| crystal | symmetry | system | theory | result |
|---|---|---|---|---|
| HfNiRh$_5$V | P4/mmm, No. 123 | - | r2SCAN | energy of formation -0.59 eV/atom |
| Li2HgSiTe4 | I-42m | - | HSE06 | theoretical band gap 1.60 eV |
| Sc2Zr3Sb3 | P63/mcm | - | PBEsol | volume 21.5 Å³/atom |
| KNaPO3F | P21/m | - | r2SCAN | net moment 0.00 μB/atom |
| F$_4$H$_3$NO$_2$ | P1, No. 1 | - | rev-vdW-DF2 | energy of formation -1.18 eV/atom |
| GeLi$_2$O$_4$Sn | C2, No. 5 | - | r2SCAN | energy of formation -1.85 eV/atom |
| GeMgSc | Pnma, No. 62 | wavelength: 633, thickness: 10 | PBE, from the optical spectrum | plasma energy of the free electrons 2.94 eV |
| Ba7B16O31 | C2 | - | r2SCAN | net moment 0.00 μB/atom |
| Li$_2$O$_5$Sr$_5$ | R3m, No. 160 | - | r2SCAN | net moment 0.00 μB/atom |
| Li$_2$NaO$_4$V | Pmn2$_1$, No. 31 | - | HSE06 | theoretical least direct gap 5.80 eV |
| Cl$_2$SeZn$_2$ | C2, No. 5 | - | r2SCAN+rVV10 | theoretical least direct gap 2.88 eV |
| Ca3Bi2 | P-3m1 | - | PBEsol | net moment 0.00 μB/atom |